Relaxed structures from a DFT study of O3 adsorbed on bare NiO(100)

They can include metastable forms and reference structures, such as a clean host or a free molecule. Learned potentials proposed many of the starting structures, and made any amorphous part.

A slab (Ni48O51), relaxed in r2SCAN+rVV10 with the first 32 atoms held:
99
Lattice="11.7369 0 0 0 11.7369 0 0 0 21" pbc="T T F"
O 1.479 1.464 5
O 4.413 1.464 5
O 7.348 1.464 5
O 10.282 1.464 5
Ni 0.016 2.931 5.016
Ni 2.951 2.931 5.016
Ni 5.885 2.931 5.016
Ni 8.819 2.931 5.016
O 1.479 4.398 5
O 4.413 4.398 5
O 7.348 4.398 5
O 10.282 4.398 5
Ni 0.016 5.865 5.016
Ni 2.951 5.865 5.016
Ni 5.885 5.865 5.016
Ni 8.819 5.865 5.016
O 1.479 7.332 5
O 4.413 7.332 5
O 7.348 7.332 5
O 10.282 7.332 5
Ni 0.016 8.799 5.016
Ni 2.951 8.799 5.016
Ni 5.885 8.799 5.016
Ni 8.819 8.799 5.016
O 1.479 10.266 5
O 4.413 10.266 5
O 7.348 10.266 5
O 10.282 10.266 5
Ni 0.016 11.733 5.016
Ni 2.951 11.733 5.016
Ni 5.885 11.733 5.016
Ni 8.819 11.733 5.016
O 5.894 0.04 7.049
O 8.765 0.037 7.048
Ni 7.332 1.462 6.999
O 5.894 2.906 7.03
O 8.768 2.902 7.037
O 5.862 8.794 7.05
O 8.808 8.795 7.048
Ni 7.334 10.27 7.05
O 2.934 -0.001 7.056
Ni 1.466 1.462 7.061
Ni 4.4 1.456 7.063
Ni 10.268 1.455 7.065
O 2.935 2.932 7.055
O 11.731 2.931 7.055
Ni 1.465 4.397 7.06
Ni 4.393 4.4 7.055
Ni 7.334 4.403 7.057
Ni 10.273 4.397 7.055
O 2.933 5.864 7.056
O 5.865 5.858 7.055
O 8.802 5.857 7.055
O 11.733 5.862 7.056
Ni 1.466 7.335 7.056
Ni 4.4 7.334 7.06
Ni 7.334 7.334 7.059
Ni 10.269 7.332 7.059
O 2.934 8.801 7.053
O 11.733 8.801 7.054
Ni 1.466 10.268 7.061
Ni 4.407 10.274 7.063
Ni 10.263 10.273 7.065
O 11.731 11.735 7.057
O 7.308 1.506 8.866
O 7.332 10.209 9.04
O 1.453 1.46 9.11
O 4.385 1.485 9.097
O 10.259 1.482 9.095
Ni 2.912 2.927 9.105
Ni 5.831 2.937 9.08
Ni 8.793 2.925 9.092
Ni 11.719 2.925 9.104
O 1.45 4.401 9.114
O 4.389 4.399 9.102
O 7.317 4.382 9.104
O 10.245 4.393 9.102
Ni 2.913 5.869 9.102
Ni 5.848 5.87 9.103
Ni 8.781 5.863 9.103
Ni 11.716 5.864 9.102
O 1.45 7.334 9.098
O 4.383 7.329 9.112
O 7.32 7.318 9.108
O 10.258 7.323 9.112
Ni 2.921 8.808 9.101
Ni 5.851 8.808 9.102
Ni 8.787 8.795 9.096
Ni 11.716 8.804 9.103
O 1.452 10.271 9.11
O 4.381 10.265 9.087
O 10.263 10.259 9.096
Ni 2.93 11.734 9.108
Ni 11.707 11.734 9.109
Ni 5.908 0.002 9.244
Ni 8.749 11.719 9.223
O 8.417 0.298 11.126
O 6.137 11.605 11.167
O 7.357 11.49 11.759

A slab (Ni48O51), relaxed in r2SCAN+rVV10 with the first 32 atoms held:
99
Lattice="11.7369 0 0 0 11.7369 0 0 0 21" pbc="T T F"
O 1.479 1.464 5
O 4.413 1.464 5
O 7.348 1.464 5
O 10.282 1.464 5
Ni 0.016 2.931 5.016
Ni 2.951 2.931 5.016
Ni 5.885 2.931 5.016
Ni 8.819 2.931 5.016
O 1.479 4.398 5
O 4.413 4.398 5
O 7.348 4.398 5
O 10.282 4.398 5
Ni 0.016 5.865 5.016
Ni 2.951 5.865 5.016
Ni 5.885 5.865 5.016
Ni 8.819 5.865 5.016
O 1.479 7.332 5
O 4.413 7.332 5
O 7.348 7.332 5
O 10.282 7.332 5
Ni 0.016 8.799 5.016
Ni 2.951 8.799 5.016
Ni 5.885 8.799 5.016
Ni 8.819 8.799 5.016
O 1.479 10.266 5
O 4.413 10.266 5
O 7.348 10.266 5
O 10.282 10.266 5
Ni 0.016 11.733 5.016
Ni 2.951 11.733 5.016
Ni 5.885 11.733 5.016
Ni 8.819 11.733 5.016
Ni 4.405 1.456 7.042
O 2.933 0.007 7.052
O 5.849 0 7.077
Ni 1.463 1.464 7.058
Ni 7.33 1.456 7.06
Ni 10.266 1.464 7.058
O 2.939 2.923 7.051
O 5.858 2.927 7.053
O 8.801 2.933 7.056
O 11.735 2.93 7.059
Ni 1.464 4.397 7.058
Ni 4.399 4.398 7.057
Ni 7.334 4.397 7.057
Ni 10.267 4.398 7.059
O 2.93 5.862 7.058
O 5.865 5.862 7.059
O 8.799 5.865 7.058
O 11.734 5.865 7.059
Ni 1.464 7.332 7.059
Ni 4.398 7.332 7.058
Ni 7.332 7.334 7.059
Ni 10.266 7.332 7.057
O 2.927 8.798 7.055
O 5.865 8.795 7.055
O 8.8 8.798 7.055
O 11.733 8.799 7.058
Ni 1.464 10.266 7.057
Ni 4.403 10.268 7.057
Ni 7.325 10.274 7.058
Ni 10.265 10.267 7.058
O 8.803 11.736 7.057
O 11.735 11.735 7.059
O 4.38 1.472 9.031
Ni 8.774 0.001 9.103
O 1.461 1.468 9.112
O 7.336 1.486 9.087
O 10.257 1.463 9.111
Ni 2.912 2.93 9.098
Ni 5.856 2.933 9.103
Ni 8.784 2.935 9.101
Ni 11.715 2.931 9.104
O 1.455 4.391 9.111
O 4.377 4.386 9.109
O 7.316 4.403 9.112
O 10.255 4.401 9.115
Ni 2.913 5.866 9.103
Ni 5.846 5.867 9.103
Ni 8.779 5.868 9.103
Ni 11.714 5.866 9.102
O 1.446 7.33 9.115
O 4.384 7.327 9.113
O 7.32 7.342 9.11
O 10.246 7.338 9.108
Ni 2.911 8.797 9.101
Ni 5.841 8.809 9.101
Ni 8.775 8.805 9.1
Ni 11.713 8.8 9.103
O 4.359 10.246 9.084
O 1.444 10.27 9.111
O 7.327 10.259 9.082
O 10.244 10.263 9.112
Ni 2.918 11.722 9.096
Ni 11.714 11.733 9.103
Ni 5.846 0.019 9.272
O 5.797 0.008 11.153
O 5.764 1.354 11.607
O 5.641 1.461 12.854
